DFT results

LaAlOTe$_2$ (Pca2$_1$) by HSE06 => hole effective mass (harmonic mean over directions) 0.438 mₑ
RhPtAl$_2$ (Cmmm) by r2SCAN+SOC => V/N 13.8 Å^3/atom
FeAgO$_4$ (I$\bar{4}$) by r2SCAN => single-crystal elastic constant C13 20.93 GPa, single-crystal elastic constant C33 25.65 GPa, single-crystal elastic constant C44 15.62 GPa, max. atomic spin moment m$_s$ 1.101 μB, ν$_{VRH}$ 0.230, polycrystalline P-wave velocity 3.284 km s⁻¹
InGaN2 (R3m) by r2SCAN => lowest zone-center optical phonon frequency (negative if imaginary) 64.07 cm⁻¹
ordered In$_{0.5}$Ga$_{0.5}$P$_{0.5}$Sb$_{0.5}$ (Pmm2), [100] axis strained uniaxially by +3% by SCAN0 => calculated smallest direct gap 1.442 eV
HfTi2CuAu2Al3 (Amm2) by r2SCAN => mass per unit volume 9.037 g cm⁻³, average nearest-neighbor distance 2.585 angstrom, unit-cell edge length a 3.881 angstrom, cell length b 11.59 angstrom, c 6.638 angstrom, average distance from the Cu site to its 9 nearest neighbors 2.583 angstrom
In2Ga3As4Bi (I-4m2) by LAK => density of states within about 0.2 eV of the Fermi energy 0.053 states/eV per atom
zinc-blende HgSe (F-43m), -1% biaxial strain in the (111) plane by WC => strain energy E$_s$ 1.532 meV per atom, avg. in-plane stress (+ = tension) -0.818 GPa